DFT results

Crystal  Symmetry  System  Functional  Result
Ti<sub>2</sub>Ru<sub>3</sub>Ga  P-3m1  -  MACE-MPA-0 (machine-learned potential)  bulk modulus B<sub>0</sub> 231 GPa
YPtAs  P63/mmc  La substituting for Y (site 1 of 2), 1 in 12  HSE12s  D(E) averaged from about 0.4 eV below to about 0.4 eV above E<sub>F</sub> 0.208 states/eV per atom